Computed values

crystal & space group & functional & result \\
\hline
Zn2AuSbO6 & Cc & r2SCAN+rVV10 & net magnetization 0.00 μ_B/atom \\
Ru3O8 & Pmna & PBEsol+DMFT at 600 K, paramagnetic & mass renormalisation factor within DMFT 1.22; linear specific-heat coefficient γ (DMFT, per f.u.) 18.2 mJ/(mol K²); largest equal-time local moment along one axis in DMFT 1.69 Bohr magnetons; largest long-lived local moment of the paramagnet along a single axis from dynamical mean-field theory 0.32 Bohr magnetons; paramagnetic DMFT band gap 0.0 eV \\
BaAgP2 & C2/m & the learned potential PET-MAD, at its own relaxed structure and not DFT's & MLIP-relaxed volume 23.05 A^3/atom; ML-potential energy of formation for structures optimised with the same potential -0.683 eV per atom; ML-potential decomposition energy (negative if stable, all structures relaxed with the same potential) 82 meV/atom \\
tetragonal manganese rhodium carbide (Mn$_4$Rh$_4$C) & #139 & r²SCAN & density ρ 9.01 g/cc; formation energy ΔE$_{cp}$ relative to the most competing phases 31 meV/atom; crystal binding energy relative to isolated atoms 5.04 eV per atom; DOS at E$_F$ 0.52 per eV per atom \\